Calculations on CsSc3Ru2Sn [P4/nmm, No. 129] with r2SCAN meta-GGA yield a modulus of rigidity (G) of 21 GPa and a modulus of elasticity of 52 GPa.
Calculations on B1 aluminium nitride with r2SCAN meta-GGA yield a density of 4.14 g/cm³, an energy relative to competing phases of 169 meV/atom and a crystal binding energy relative to isolated atoms of 5.65 eV/atom. Experiment gives AlN (2H, P63mc) a density of 3.26 g/cm³. Experiment gives AlN (P63mc) a cohesive energy of 266 kcal/mol (atomization energy per formula unit).
With r2SCAN+rVV10, we obtain for BaSc2Se4 [Pnma] a density of 5.02 g/cm³, an energy relative to competing phases of -47 meV/atom and a crystal binding energy relative to isolated atoms of 5.20 eV/atom.
Calculations on delafossite CoPdO2 [R-3m] with r2SCAN meta-GGA yield an atomic volume of 10.2 Å³/atom.
Calculations on (NH4)3NaSn4F12 [P1, No. 1] with r2SCAN meta-GGA yield an atomic volume of 12.5 Å³/atom.
With r2SCAN+rVV10, we obtain for Y3RhC4(20-1) [C2/m, No. 12] an electron work function of 3.35 eV.
Calculations on Ca4V2O9 [P2_1/c, No. 14] with r2SCAN meta-GGA yield a density of 3.27 g/cm³, an energy relative to competing phases of 34 meV/atom and a crystal binding energy relative to isolated atoms of 5.94 eV/atom.
Calculations on HfMnAs2(0001) [P3m1, No. 156] with r2SCAN meta-GGA (remark: may be polar) yield a surface energy of 0.70 J/m2.
With DFT (PBEsol), we obtain for CeZr3C2N2 [P2_1/m, No. 11] an average surface energy γ_avg of the Wulff particle of 1.24 J/m2, a fractional area of the dominant set of symmetry-equivalent faces on the Wulff polyhedron of 55 %, a flatness of the minimum-surface-energy crystal shape of 1.62, an elongation of the crystal's equilibrium form of 1.01, an ECS sphericity of 0.78 and a formation energy at a particle size of 5 nm of -1.181 eV/atom.
With r2SCAN meta-GGA, we obtain for RbLa2Au4 [I4/mmm] a formation energy per atom of -0.70 eV/atom.
Calculations on La2Pd8Si3As2 [Cmce, No. 64] with r2SCAN meta-GGA yield a B0 of 123 GPa.
With r2SCAN+rVV10, we obtain for the (011) surface of caesium tellurate (Cs2TeO4) [Pnma, No. 62] a surface energy of 0.35 J/m2.
Calculations on the (001) surface of cupric molybdate (CuMoO4) [C2/m, No. 12] with r2SCAN+U+rVV10 yield a VBM depth below vacuum of 7.98 eV.
With r2SCAN meta-GGA, we obtain for Ca3BN3 [P4/mmm, No. 123] a net magnetic moment μ of 0.00 Bohr magnetons per atom.
Calculations on the (102) surface of Sc6PtCu26Al3 [P-4m2] with r2SCAN meta-GGA yield a surface energy of 1.74 J/m2.
Calculations on the H_i defect in Ir3Si2 [P-3m1, No. 164] with r2SCAN meta-GGA yield an interstitial hydrogen binding energy of -0.80 eV, a ΔV on adding one H atom of 2.2 Å^3 and a H-induced change in net cell magnetic moment (one atom added) of 0.00 Bohr magnetons.
With r2SCAN+U, we obtain for nickel(II) dichromate (NiCr2O7) [R-3, No. 148] a modulus of rigidity (G) of 25 GPa and a modulus of elasticity of 57 GPa.
Calculations on SrCa5W2O12 [R3, No. 146] with HSE06, of the electrons alone, at long wavelengths yield a Δn of 0.015 and an index of refraction of 1.919.
Calculations on TlIn3Se4 [I422, No. 97] with r2SCAN+rVV10 yield a computed bandgap of 0.44 eV.
Calculations on La7O7(O3)(O2)3 [Cm, No. 8] with r2SCAN meta-GGA (remark: the magnetic order is undecided) yield a maximum local magnetic moment of 0.28 Bohr magnetons, a magnetic polarization J of 0.03 T and an energy by which FM order is favored over the best competing order of 0.0 meV per magnetic atom.
Calculations on Pb26CrSe27 [I4/mmm, No. 139] with r2SCAN meta-GGA yield a formation energy per atom of -0.66 eV/atom.
Calculations on Sc2NiGe6 [Cmmm] with r2SCAN, harmonic yield a minimum optical phonon frequency at q = 0 (r2SCAN, imaginary given as negative) of 78 cm^-1, a maximum Γ-point phonon frequency ω_max (r²SCAN, no non-analytic term correction) of 256 cm^-1, a minimum r2SCAN phonon frequency at cell-doubling zone-boundary points (negative if imaginary) of 43 cm^-1, a phonon ω_min (r2SCAN, negative if imaginary, else 0) of 0 cm^-1, a maximum phonon wavenumber at the r2SCAN level of 267 cm^-1 and a first moment of the normalized r2SCAN phonon density of states of 167 cm^-1.
Calculations on CdBeS2 [Pna2_1, No. 33] with r2SCAN meta-GGA yield a modulus of rigidity (G) of 35 GPa and a modulus of elasticity of 90 GPa.
With r2SCAN meta-GGA, we obtain for Cs5RbPtTe2 [Amm2, No. 38] a high-frequency dielectric constant ε∞ (r2SCAN) of 4.32.